## clean TiN (100) facet, reaction C2H5S2* → C2H4S + S* + H* at a full inhibitor layer of 1,2-ethanedithiol (bound by ethanedithiol → C2H5S2* + ½ H2; 3.4 per nm²), surface cell area 1.78 nm²
transition-state theory on r²SCAN+rVV10 results
remark: this method missed its lab check on layers' densities and losses; with estimated vibrations
log10(A/s⁻¹) for the forward reaction at 250 °C: 14.6
lg(k_forward/s⁻¹) at 250 °C: -7.5

## a-HfO2 slab with 6.7 surface OH per nm², reaction O-[C4H12NSi]* + Hf(NO3)4 → O-Hf(NO3)3* + [C4H12NSi]NO3 at a full inhibitor layer of bis(dimethylamino)dimethylsilane (bound by SiMe2(NMe2)2 + H* → SiC4H12N* + C2H7N; 1.7 per nm²), surface cell area 1.19 nm²
r²SCAN+rVV10 results
remark: an unconfirmed saddle; one patch of a glass that a learned potential made
Bader atomic charge of the Si atom taking part in the reaction, at the transition state: 2.97 e
Bader atomic charge of the Hf atom taking part in the reaction, at the transition state: 2.69 e

## methylated amorphous SiO2 (a model of SiOCH), with 2.8 Si-CH3 and 1.4 OH per nm², reaction O-[C3H9Si]* + Cu(dmap)2 → O-Cu(dmap)* + [C3H9Si]dmap (Cu(dmap)2 = bis(1-dimethylamino-2-propoxo)copper) at a full inhibitor layer of (dimethylamino)trimethylsilane (bound by SiMe3(NMe2) + H* → SiC3H9* + C2H7N; 0.7 per nm²), 1.45 nm² cell
HSE06-D3(BJ)//r²SCAN+rVV10 results
remark: not checked against measurements; one patch of a glass that a learned potential made; the slab may have a lower form
ΔETS (vs. separated reactants): 0.60 eV
ΔE‡ (from the adsorbed state): 1.58 eV
reaction energy to the adsorbed products, relative to the separated reactants: -0.21 eV
reaction energy between isolated reactants and isolated products: 0.47 eV

## bare Cu(111), reaction Ru(tmm)(CO)3 → Ru(CO)3* + tmm* (Ru(tmm)(CO)3 = tricarbonyl(trimethylenemethane)ruthenium) at a full inhibitor layer of isopropanol (bound by iPrOH → C3H7O* + ½ H2; 3.4 per nm²), less one molecule per cell,, 1.48 nm² cell, gas at 10 Pa
transition-state theory on rev-vdW-DF2//r²SCAN+rVV10 results
remark: not checked against measurements; from a constrained structure, not a true saddle; the inhibitors move aside, over an unknown barrier; the product can fall back, so it assumes a further step that takes 1 s; the top may be a constrained point on the way into the layer; with estimated vibrations
log10 of the net rate per site in s⁻¹ at 150 °C, ignoring competing reactions: -12.1
log10 of the net rate per site in s⁻¹ at 250 °C, ignoring competing reactions: -12.3
log10 of the net rate per site in s⁻¹ at 350 °C, ignoring competing reactions: -12.4

## bare ruthenium(0001), reaction Cu(hfac)2 → C10HCuF12O4* + H* (by C-H scission; Cu(hfac)2 = bis(hexafluoroacetylacetonato)copper) at a full inhibitor layer of (dimethylamino)trimethylsilane (bound by SiMe3(NMe2) → SiC5H14N* + ½ H2; 1.9 per nm²), surface cell area 1.57 nm²
optB88-vdW//r²SCAN+rVV10 results
remark: not checked against measurements; the inhibitors move aside, over an unknown barrier
reaction energy to the adsorbed products, relative to the separated reactants: -1.18 eV

## bare tungsten(110), reaction MoF6 → MoF5* + F* at a full inhibitor layer of butanal (bound by butanal → C4H7O* + ½ H2; 4.0 per nm²), surface cell area 1.48 nm²
rev-vdW-DF2//r²SCAN+rVV10 results
remark: not checked against measurements
reaction energy to the adsorbed products, relative to the separated reactants: -1.10 eV